{"compound": "α-cristobalite SiO2(101) surface with 4.9 single silanol groups per nm²", "system": "C atom (in a molecule with no bond to the surface; bonded to 3 H and C; one of 2 alike) of intact adsorbed 3-hexyne, adsorption density 0.61 nm⁻²", "method": "PBEsol ΔSCF on r2SCAN+rVV10 geometries", "remark": "not checked against measurements", "core-level C 1s binding-energy shift (relative to C bonded to 3 H and C in gaseous hexyne) [eV]": -0.49}